Simulation summary

formula & symmetry & functional & result \\
\hline
Nb$_2$ZrZnO$_8$ & C2/c & r²SCAN & ρ 5.80 g/cm^3; formation energy ΔE$_{cp}$ relative to the most competing phases 5 meV per atom; E$_{coh}$ 6.48 eV/atom \\
Bi$_4$Sc$_5$Te & I4/m & GGA-PBEsol & ρ 7.64 g/cm^3; formation energy ΔE$_{cp}$ relative to the most competing phases 5 meV per atom; DOS at the Fermi level 0.31 per eV per atom \\
Cu$_2$Pt$_5$Ge & Cmmm & r²SCAN & ρ 17.07 g/cm^3; formation energy ΔE$_{cp}$ relative to the most competing phases 13 meV per atom; E$_{coh}$ 5.26 eV/atom; DOS at the Fermi level 0.57 per eV per atom \\
Ba3Y4O9 & R32 & r²SCAN & ρ 5.55 g/cm^3; formation energy ΔE$_{cp}$ relative to the most competing phases 24 meV per atom; E$_{coh}$ 6.47 eV/atom \\
ScKGe$_2$O$_6$ & C2/c & r²SCAN & ρ 4.10 g/cm^3; formation energy ΔE$_{cp}$ relative to the most competing phases -17 meV per atom; E$_{coh}$ 5.40 eV/atom \\
Sc$_3$Se$_3$S & I4$_1$32 & r2SCAN+rVV10 & ρ 4.42 g/cm^3; formation energy ΔE$_{cp}$ relative to the most competing phases 26 meV per atom; E$_{coh}$ 5.43 eV/atom; DOS at the Fermi level 0.41 per eV per atom \\
Zr2AgCd & P4mm & r²SCAN & ρ 8.00 g/cm^3; formation energy ΔE$_{cp}$ relative to the most competing phases 33 meV per atom; E$_{coh}$ 3.93 eV/atom; DOS at the Fermi level 0.37 per eV per atom \\
Y$_3$BC$_3$ & P4/mmm & r²SCAN & ρ 4.87 g/cm^3; formation energy ΔE$_{cp}$ relative to the most competing phases 10 meV per atom; DOS at the Fermi level 0.16 per eV per atom \\
CuVSbO6 & Pc & r2SCAN+U & ρ 5.78 g/cm^3; formation energy ΔE$_{cp}$ relative to the most competing phases 77 meV per atom \\
CsTi3Bi5 & P6/mmm & r²SCAN & ρ 7.72 g/cm^3; formation energy ΔE$_{cp}$ relative to the most competing phases -57 meV per atom; E$_{coh}$ 3.29 eV/atom; DOS at the Fermi level 0.53 per eV per atom \\
Zn$_2$SrAs$_2$ & P$\bar{3}$m1 & r²SCAN & ρ 5.47 g/cm^3; formation energy ΔE$_{cp}$ relative to the most competing phases -91 meV per atom; E$_{coh}$ 2.90 eV/atom \\
ordered Ag$_2$Te$_{0.5}$S$_{2.5}$ & I4/m & HSE & ρ 6.09 g/cm^3; formation energy ΔE$_{cp}$ relative to the most competing phases 163 meV per atom \\
Mo$_2$MgO$_4$ & Fd$\bar{3}$m & r²SCAN & ρ 5.73 g/cm^3; formation energy ΔE$_{cp}$ relative to the most competing phases 185 meV per atom; E$_{coh}$ 5.55 eV/atom \\
Sn$_4$LiS$_8$ & R$\bar{3}$m & r2SCAN+rVV10 & ρ 4.21 g/cm^3; formation energy ΔE$_{cp}$ relative to the most competing phases 27 meV per atom; E$_{coh}$ 3.70 eV/atom; DOS at the Fermi level 0.18 per eV per atom \\
ordered Hf$_{0.8}$Ti$_{0.2}$N & R$\bar{3}$m & r²SCAN & ρ 12.35 g/cm^3; formation energy ΔE$_{cp}$ relative to the most competing phases 43 meV per atom; E$_{coh}$ 7.34 eV/atom; DOS at the Fermi level 0.33 per eV per atom \\
RhBiSr$_2$O$_6$ & C2/m & r²SCAN & ρ 7.17 g/cm^3; formation energy ΔE$_{cp}$ relative to the most competing phases 41 meV per atom; E$_{coh}$ 4.70 eV/atom \\
ZnSbO$_2$Cl & P2$_1$/m & r2SCAN+rVV10 & ρ 5.24 g/cm^3; formation energy ΔE$_{cp}$ relative to the most competing phases 14 meV per atom; E$_{coh}$ 3.79 eV/atom \\
ordered Sc$_{0.5}$Ga$_{0.5}$N & Pna2$_1$ & r²SCAN & ρ 4.64 g/cm^3; formation energy ΔE$_{cp}$ relative to the most competing phases 188 meV per atom; E$_{coh}$ 5.34 eV/atom \\
SnHf$_3$N & Cmcm & r²SCAN & ρ 12.63 g/cm^3; formation energy ΔE$_{cp}$ relative to the most competing phases 15 meV per atom; E$_{coh}$ 6.44 eV/atom; DOS at the Fermi level 0.47 per eV per atom \\
trigonal Ti$_2$C & R$\bar{3}$m & r²SCAN & ρ 4.52 g/cm^3; formation energy ΔE$_{cp}$ relative to the most competing phases 20 meV per atom; E$_{coh}$ 6.39 eV/atom; DOS at the Fermi level 0.67 per eV per atom \\
PbGe$_2$O$_6$ & P4$_2$/mnm & r²SCAN & ρ 7.69 g/cm^3; formation energy ΔE$_{cp}$ relative to the most competing phases 89 meV per atom; E$_{coh}$ 4.52 eV/atom \\
ordered Sn$_{0.75}$Ge$_{0.25}$ & P$\bar{4}$m2 & r²SCAN & ρ 5.55 g/cm^3; formation energy ΔE$_{cp}$ relative to the most competing phases 40 meV per atom; E$_{coh}$ 3.38 eV/atom; DOS at the Fermi level 0.04 per eV per atom \\
GaHo$_3$Te$_2$ & Immm & r2SCAN+rVV10 & ρ 8.32 g/cm^3; formation energy ΔE$_{cp}$ relative to the most competing phases 20 meV per atom; DOS at the Fermi level 0.25 per eV per atom \\
brownmillerite Sr2In2O5 & Ima2 & r²SCAN & ρ 5.73 g/cm^3; formation energy ΔE$_{cp}$ relative to the most competing phases 46 meV per atom; E$_{coh}$ 4.85 eV/atom \\